DFT results

hybrid DFT (HSE06) run on KAgInCl6 (C2), (100) surface, 10.4 Å film finished: calculated electronic band gap = 0.00 eV
r2SCAN+rVV10 run on trigonal Ti2CoNi2Si4 (P3m1) finished: calculated electronic band gap = 0.00 eV
hybrid DFT (HSE06) run on monoclinic Rb2NaMnO4 (P2_1/m), (010) facet, 8.9 Å film finished: calculated electronic band gap = 3.17 eV
r2SCAN+D4 run on trigonal Cs2ThI6 (P-3m1), (0001) facet, 6.8 Å film finished: calculated electronic band gap = 3.63 eV
LDA (VWN) run on monoclinic CsPdBr3 (C2/c), (110) facet, 19.0 Å film finished: calculated electronic band gap = 0.89 eV
HSEsol run on orthorhombic Cu2GaBSe2S2 (Ama2) finished: calculated electronic band gap = 0.49 eV
hybrid DFT (HSE06) run on Zr2Nb, (100) film, about 8 Å thick finished: calculated electronic band gap = 0.00 eV
r2SCAN+rVV10 run on Pd2PtAl (P4/mmm) finished: calculated electronic band gap = 0.00 eV